First-principles data

Hf4ZrSe6Te4 in P3m1, neutral Te-site vacancy (V_Te) (site 3 of 4), relative to the pure elements, supercell of 45 atoms by SevenNet-0 (machine-learned potential) (remark: doubtful: it includes the strain energy of another functional's geometry) -> formation energy 1.75 eV
RuRh2Pt in I-4m2, neutral Pt-on-Rh antisite (site 1 of 2), 32-atom cell, from the pure elements by PBEsol -> formation energy -0.06 eV
Ga4N2PAs in Cm, neutral N-on-P antisite (N_P), relative to the pure elements, supercell of 32 atoms by optPBE-vdW (remark: doubtful: it includes the strain energy of another functional's geometry) -> formation energy -0.60 eV
Ga6TeSe5 in P3m1, neutral Se-site vacancy (V_Se) (site 3 of 5), relative to the pure elements, supercell of 36 atoms by MACE-MPA-0+D3(BJ) (machine-learned potential) -> formation energy 2.87 eV
Co3Ga2Ge in Cmmm, neutral Co-site vacancy (V_Co) (next to 6 Co, 4 Ga and 4 Ge), relative to the pure elements, supercell of 24 atoms by PBEsol -> formation energy 0.30 eV
W7MoN8 in P2, neutral W vacancy (site 3 of 4), 32-atom cell, from the pure elements by r²SCAN+SOC (remark: doubtful: it includes the strain energy of another functional's geometry) -> formation energy -2.80 eV
Pd4NiCuSn2 in Pmmm, neutral Pd-on-Sn antisite (Pd_Sn), relative to the pure elements, supercell of 32 atoms by HSE06 (remark: doubtful: it includes the strain energy of another functional's geometry) -> formation energy 1.11 eV
In2Ga3PSb4 in Cm, neutral In-site vacancy (V_In) (site 1 of 2), relative to the pure elements, supercell of 30 atoms by PET-OMat-S+D3(BJ) (machine-learned potential) -> formation energy 1.12 eV
Ag2SnSe3 in Cm, neutral Se-site vacancy (V_Se) (next to 3 Ag and 1 Sn), relative to the pure elements, supercell of 36 atoms by PET-MAD-S 1.6 (machine-learned potential) -> formation energy 1.11 eV
Ba2Lu2O5 in Ima2, neutral Li at an interstitial site (Li_i), relative to the pure elements, supercell of 36 atoms by r²SCAN+D3(BJ) -> formation energy 0.90 eV
Sc3Pt2Ag3 in P31m, neutral Ag-on-Pt antisite (Ag_Pt), relative to the pure elements, supercell of 24 atoms by r2SCAN -> formation energy 2.10 eV
rock-salt SnSe in Fm-3m, neutral Sn vacancy, 32-atom cell, Sn-rich by PBEsol (remark: doubtful) -> formation energy 1.24 eV
Ag2HgGeS2Se2 in C2, neutral Se-on-S antisite (Se_S), relative to the pure elements, supercell of 32 atoms by PBEsol -> formation energy 0.17 eV
La3Ni8Sn in Cm, neutral Ni-site vacancy (V_Ni) (site 4 of 4), relative to the pure elements, supercell of 36 atoms by PET-OMat-S (machine-learned potential) -> formation energy 1.12 eV
ScPt5Pd2 in I4/mmm, neutral Pt-on-Pd antisite (Pt_Pd), relative to the pure elements, supercell of 32 atoms by vdW-DF-C09 (remark: doubtful: it includes the strain energy of another functional's geometry) -> formation energy 0.01 eV
Ag5Al in Pmmn, neutral Ag-site vacancy (V_Ag) (site 2 of 3), in the aluminum-rich limit, using a cell of 24 atoms by LDA (remark: doubtful: it includes the strain energy of another functional's geometry) -> formation energy 1.07 eV